Computed values

Q: What does r²SCAN give for I bound to the Ta vacancy in tantalum(IV) carbide in Fm-3m, No. 225 (I in 6-fold C coordination)?
A: The net Bader charge of iodine is 1.53 e and the iodine atomic volume V from Bader partitioning is 13.2 Å³.

Task: estimate the r²SCAN result for B on Ga's site next to Mg on Ga's site in wurtzite GaN in P63mc (charge 0, C1 symmetry, local vibrational mode: the highest of 9, mainly a stretch of N-B).
Answer: vibrational frequency in the harmonic approximation 1001 cm⁻¹, harmonic vibrational frequency with the defect's ¹¹B replaced by ¹⁰B 1033 cm⁻¹ and ν̃_harm (¹⁴N → ¹⁵N at an N 1.49 Å from the defect B) 992 cm⁻¹

Q: What does r2SCAN+rVV10 give for the etch step (*CH2)Si(CH3)3 + H2O(g) → *CH3 + Si(CH3)3(OH)(g) (H2O breaking the last Si-C back bond) on α-cristobalite SiO2(101) slab terminated by 4.9 single Si–OH groups per nm² of surface (lateral cell size: 1.63 nm²) (remark: charges from the smooth valence density)?
A: The QTAIM charge of the reacting C atom in the transition state is -1.00 e, the QTAIM charge of the reacting Si atom in the transition state is 2.73 e, the QTAIM charge of the reacting O atom in the transition state is -1.28 e and the QTAIM charge of the reacting H atom in the transition state is 0.11 e.

Q: What does harmonic transition-state theory on rev-vdW-DF2 give for the reaction Mo((CH3)3CN)2Cl2* → Mo((CH3)3CN)2Cl* + Cl* on Mo(110) precovered with 14.3 Al per nm² (1.75 nm² cell) (remark: this method missed its lab check on clean surfaces' barriers; an adsorbed state may be short-lived; it may split as it lands; may be too fast, as any rise to the separated fragments isn't counted)?
A: The log10 k_fwd (s⁻¹) at 200 °C is 12.4, the log10 k_fwd (s⁻¹) at 300 °C is 12.5 and the log10 k_fwd (s⁻¹) at 400 °C is 12.6.

Q: What does LAK on r2SCAN+rVV10 geometries give for Tc-substituted 2H-MoS2 (P63/mmc, 4.17% of Mo replaced, N_Tc = 7.7×10²⁰ cm⁻³) (bulk layered material, dopants in the neutral charge state, periodically repeated, pristine-host r2SCAN+rVV10 cell, C2v (mm2) point symmetry at the dopant site, without SOC) (remark: not checked against measurements; another form is close in energy, and other methods may prefer it; the conduction band edge is ill-defined)?
A: The shift on doping of the fourth-lowest level into which the conduction band edge splits (minority spin) is 0.127 eV and the spectral weight of the fourth-lowest level into which the conduction band edge splits (minority spin) is 8 %.

Q: What does LDA on r2SCAN+rVV10 geometries give for a free-standing (101) film of 8 cation layers cut from polar orthorhombic (Pca21) HfO2 (polar axis c, at +1.5% biaxial strain, bare) (remark: not checked against measurements; it may have no barrier to the lower form; only metastable)?
A: The vacuum level offset ΔE_vac (positive polar face minus negative polar face) is -1.48 eV.

Task: estimate the RPBE ΔSCF on r2SCAN+rVV10 geometries result for an O atom (bonded to C, and to Pd of the surface) of intact adsorbed acetic acid on uncovered (111) face of palladium (areal coverage of 0.95 per square nanometer).
Answer: binding energy of the O 1s photoemission line (zero at the Fermi level, calibrated using one measured line) 531.73 eV

Q: What does LAK on r2SCAN geometries give for a Zn atom (bonded to 5 O at 1.98 to 2.49 Å) in amorphous In-Ga-Zn-O (In:Ga:Zn = 2:1:2) (sample 6, generated by quenching, no defect introduced) (remark: such values missed their lab check; a learned potential made the glass)?
A: The ⁶⁷Zn C_Q is 26.3 MHz.

Task: estimate the rev-vdW-DF2 result for HF adsorbed on the mixed aluminum/iridium-terminated (110) face of IrAl already covered with 11.7 fluorine atoms per square nanometer (periodic surface cell of 1.02 square nanometres) (remark: the surface itself rearranges; the layer rearranges into a lower form than its reference; may include a further rebuilding of the surface).
Answer: net Bader charge of the adsorbate -0.03 e, adsorption-induced work function change -0.63 eV and highest harmonic vibrational frequency of the adsorbate 2491 cm⁻¹

Task: estimate the HISS + transition-state theory with a kT/h prefactor result for a Ge DB backed by three O atoms near the Ge(001)/GeO2 interface (3.7 Å into the amorphous GeO2 from interface 2, total charge 0, reaction: Ge• + H2O → Ge-OH + H) (remark: one path at one site in one model; the released atom ends up bonded, not free; not checked against measurements).
Answer: log10(k_reverse [s⁻¹]) at 125 °C, incl. ZPE -7.9 and log10(k_reverse [s⁻¹]) at 400 °C, incl. ZPE 0.8

Task: estimate the HSE06 ΔSCF on r2SCAN+rVV10 geometries result for a Cl atom (in ClMoO2; bonded to Mo) of reacted MoO2Cl2 (split into ClMoO2 (on O and Zr) and Cl (on Zr)) on clean (001)-oriented monoclinic ZrO2 surface (areal coverage of 0.93 per square nanometer) (remark: not checked against measurements; the surface is metastable, as it has a lower form; other products may be lower).
Answer: Cl 2p3/2 core-electron binding energy shift (ΔCEBE) relative to Cl bound to Mo in an isolated MoO2Cl2 molecule -1.68 eV

Q: What does HSE06 give for O_i near Al2O3/Ga-terminated GaAs(001) (8.1 Å into the GaAs from interface 2, the lower cation-terminated (001) face of GaAs against Al2O3, bonded to 1 As + 1 Ga at charge 0, bonded to 4 Ga at charge -2) (remark: one site in one model; one charge is only metastable; this method missed its lab check)?
A: The trap energy ET − EV for the 0/-1 transition, with respect to the GaAs valence band is 2.22 eV, the trap depth below the GaAs conduction band edge, 0/-1 transition is -0.97 eV, the (0/-1) charge transition level above the a-Al2O3 VBM is 5.02 eV and the CTL (0/-1) depth below the a-Al2O3 CBM is 0.42 eV.